DFT results

compound; symmetry; system; theory; remark; result
(10-10)-oriented hexagonal tantalum monoarsenide surface; P6_3/mmc; 8.7 Å thick film; r²SCAN+SOC; -; DOS within ~0.2 eV of E_F 0.570 states/eV per atom
TiPdAu2; Pmmn; (100) surface, 4.7 Å film; HLE17; -; DOS within ~0.2 eV of E_F 0.944 states/eV per atom
MgZr2; C2/m; (10-11) surface, 8.2 Å film; PBEsol; -; DOS within ~0.2 eV of E_F 1.231 states/eV per atom
Hf2CoCuGe2; P3m1; -; r2SCAN; -; DOS within ~0.2 eV of E_F 0.231 states/eV per atom
(100)-oriented tetragonal ScZn5Zr2 surface; I4/mmm; 11.1 Å thick film; LDA; -; DOS within ~0.2 eV of E_F 0.756 states/eV per atom
Rh4PtGa5; P4/mmm; -; LDA; -; DOS within ~0.2 eV of E_F 0.367 states/eV per atom
PtAg3; I4/mmm; (100) surface, 6.1 Å film; HSE06; -; DOS within ~0.2 eV of E_F 0.249 states/eV per atom
PdCu2; I4/mmm; (001) surface, 13.4 Å film; vdW-DF-cx; -; DOS within ~0.2 eV of E_F 0.307 states/eV per atom
(11-20)-oriented trigonal Co3Ir2Rh surface; P3m1; 5.3 Å thick film; PBEsol; -; "DOS within ~0.2 eV of E_F 1.377 states/eV per atom; near-E_F spin polarization -22.41 %; highest spin moment of any atom 1.930 μ_B"
(110)-oriented tetragonal AuTa8 surface; I4/mmm; 13.6 Å thick film; r²SCAN+SOC; -; DOS within ~0.2 eV of E_F 0.960 states/eV per atom
Ti4NbRu5; P4/mmm; (110) surface, 8.7 Å film; r²SCAN+SOC; -; DOS within ~0.2 eV of E_F 0.658 states/eV per atom
CoPt; -; (001)-oriented film, thickness ≈ 7 Å, Pd substituted for the outermost Pt; PBEsol; -; "DOS within ~0.2 eV of E_F 1.080 states/eV per atom; near-E_F spin polarization -63.37 %; highest spin moment of any atom 1.894 μ_B"
(110)-oriented tetragonal CoHfRuSc surface; P4mm; 6.7 Å thick film; r2SCAN; -; "DOS within ~0.2 eV of E_F 0.785 states/eV per atom; near-E_F spin polarization -17.84 %; highest spin moment of any atom 1.446 μ_B"
cubic CrF6Na; Fm-3m; -; r2SCAN; doubtful: the run may have ended in a false, metastable or unconverged electronic or spin state; DOS within ~0.2 eV of E_F 0.969 states/eV per atom
(001)-oriented cubic PPdSr surface; P2_13; 6.4 Å thick film; r2SCAN; -; DOS within ~0.2 eV of E_F 0.433 states/eV per atom
(110)-oriented tetragonal AuGaZn4 surface; P4/mmm; 7.3 Å thick film; mTASK; doubtful; DOS within ~0.2 eV of E_F 0.202 states/eV per atom
(100)-oriented monoclinic Mo3Si4Ti2 surface; P2_1/c; 12.3 Å thick film; LDA; -; DOS within ~0.2 eV of E_F 0.760 states/eV per atom
MnTa2W; -; (100)-oriented film, ≈9-Å-thick layer, film plane {110} in the underlying cubic frame; v2-sregTM; -; DOS within ~0.2 eV of E_F 0.805 states/eV per atom
CaCoNiSi2; I-4m2; (100) surface, 3.9 Å film; r²SCAN+rVV10; doubtful; DOS within ~0.2 eV of E_F 0.635 states/eV per atom
Pd2NiSb6; P-31m; (10-10) surface, 22.9 Å film; WC; -; DOS within ~0.2 eV of E_F 0.507 states/eV per atom
(10-10)-oriented hexagonal AlCTaZr surface; P6_3mc; 8.2 Å thick film; HSE06; -; DOS within ~0.2 eV of E_F 0.403 states/eV per atom
AuInBi; P63mc; (11-20) surface, 9.0 Å film; r²SCAN+SOC; -; DOS within ~0.2 eV of E_F 0.317 states/eV per atom
Pt2Ni3Al5; P4/mmm; (101) surface, 5.8 Å film; PBEsol; doubtful; DOS within ~0.2 eV of E_F 0.543 states/eV per atom
Ba2Ag; I4/mmm; -; HSE06; -; "DOS within ~0.2 eV of E_F 0.862 states/eV per atom; ⟨v_F⟩ 4.413 10⁵ m/s"
(11-20)-oriented hexagonal AgC2GaV4 surface; P-6m2; 5.8 Å thick film; r2SCAN; -; DOS within ~0.2 eV of E_F 0.685 states/eV per atom
(110)-oriented orthorhombic InMgSc2 surface; Pmmm; 7.7 Å thick film; r²SCAN+SOC; -; DOS within ~0.2 eV of E_F 1.197 states/eV per atom
(001)-oriented tetragonal CuPt surface; I4_1/amd; 20.9 Å thick film; r2SCAN; -; DOS within ~0.2 eV of E_F 0.926 states/eV per atom
(10-10)-oriented rhombohedral RhRu5 surface; R32; 4.0 Å thick film; HISS; -; DOS within ~0.2 eV of E_F 0.693 states/eV per atom
(100)-oriented tetragonal AlCu2LaMg surface; I-4m2; 4.1 Å thick film; HSE06; doubtful; DOS within ~0.2 eV of E_F 0.742 states/eV per atom
(001)-oriented orthorhombic Ir5Rh4 surface; Immm; 11.4 Å thick film; r²SCAN+D3(BJ)-ATM+SOC; -; DOS within ~0.2 eV of E_F 1.131 states/eV per atom
CaCoSb2; -; (101)-oriented film, approximately 8 Å thick, indexed in the ordered unit cell, with P on the outermost Sb sites; PBEsol; -; DOS within ~0.2 eV of E_F 0.543 states/eV per atom
CdBiSb; P3m1; -; r2SCAN; -; DOS within ~0.2 eV of E_F 0.433 states/eV per atom